Within PET-OMAD-S (machine-learned potential), a freestanding sheet of W₄TeS₇ is found to have an E_mix (reference: WTe₂ and WS₂ sheets of the same type) of -0.305 meV/atom.
Within r²SCAN, a freestanding sheet of W₃Te₂S₄ (remark: doubtful: the cell and its end members may not have kept one structure) is found to have an E_mix (reference: WTe₂ and WS₂ sheets of the same type) of 10.23 meV/atom.
Within PBEsol, a freestanding sheet of W₂Te₃S is found to have an E_mix (reference: WTe₂ and WS₂ sheets of the same type) of 11.90 meV/atom.